Calculated properties

Formula; Symmetry; System; Method; Remark; Result; experiment
orthorhombic ordered Ti0.5Zr0.5; Pmmn; -; EAM (force field); -; volume 20.4 Å³ per atom; -
monoclinic CsYAg8(010); C2/m; slab thickness = 7.1 Å; DFT-PBE; -; calculated band gap 0.00 eV; -
hexagonal Fe3Sn(0001); P6_3/mmc; slab thickness = 6.4 Å; DFT-r2SCAN; -; work function 4.56 eV; -
trigonal ordered GaTe0.5Se0.5; P3m1; freestanding sheet, 1-layer; DFT (LDA); doubtful; ionization potential 5.46 eV; -
SrBiTe2F; -; Te_Bi[0] defect in a sheet, simulation box of 20 atoms; DFT-r2SCAN; doubtful: the k-mesh, or the interpolation on it, may be too coarse; work function 4.44 eV; -
monoclinic Ta2NbVN4; Cm; -; DFT-PBE; -; density of states within about 0.4 eV of the Fermi level 0.120 states/eV per atom; -
tetragonal ordered PbS0.5Se0.5; P4/mmm; Se_Pb[0] defect (next to 2 S and 4 Se), simulation box of 32 atoms; revPBE; doubtful: the moment doesn't fit the electron count, so bands are partly filled on this k-mesh; "net spin moment of the cell 0.667 μB; largest spin moment on one atom 0.252 μB"; -
AuCu3Sn4; P-3m1; (10-10) surface, 3.7 Å film; DFT-PBE; -; work function 4.31 eV; -
orthorhombic SrCuO2(001); -; slab thickness = 6.0 Å; DFT-PBE; -; surface energy 0.88 J/m²; -
body-centered cubic niobium(001); -; slab thickness = 11.4 Å; r²SCAN+SOC; -; surface energy 2.49 J/m²; Nb (Im-3m): mean surface energy = 2.1 J/m² (high temperature, near melting point)
orthorhombic MoGeSi; Cmcm; W_Mo defect, with 12.5% tungsten; optB88-vdW; -; density of states within about 0.4 eV of the Fermi level 0.196 states/eV per atom; -
hexagonal Pt2B; P6_3/mmc; -; MACE-MPA-0 (machine-learned potential); -; volume 13.2 Å³ per atom; -